Calculated properties

crystal  space group  case  functional  log₁₀ Cu tracer diffusivity (or upper bound) in the defect-free crystal at 600 K from MD with a DFT-corrected potential [cm²/s]  activation energy of copper self-diffusion in the defect-free crystal from molecular dynamics with a DFT-corrected interatomic potential [eV]
ordered Ba1.5Sr1.5Cu3Mn2O4S3  No. 1  element: Cu, temperature: 600, vacancies: 0  PET-OMat corrected by r2SCAN+U, by classical dynamics  -5.08  0.13